Computed values

compound  system  method  remark  a_iso(⁶⁷Zn) [MHz]  principal ⁶⁷Zn hyperfine coupling constant of smallest magnitude [MHz]  principal ⁶⁷Zn hyperfine coupling constant of intermediate magnitude [MHz]  ⁶⁷Zn hyperfine principal value (largest in magnitude) [MHz]
amorphous InGaZnO4 of low density (5.24 g/cm³)  Zn atom (neighbours O at 1.88, 1.89, 2.03 and 2.04 Å; nearest metal In at 2.79 Å; 4.38 Å from the defect) at an O vacancy (charge +1; the missing O was bonded to 1 In, 2 Ga and 1 Zn; nearest metals Ga at 1.8 Å, Ga at 1.9 Å, In at 2.7 Å, Zn at 2.9 Å and Zn at 3.7 Å)  HSE06 on r2SCAN geometries  not checked against measurements; a learned potential made the glass; the isotropic part lacks core polarization; this form is never the stable one in HSE06  9.5  9.0  9.1  10.4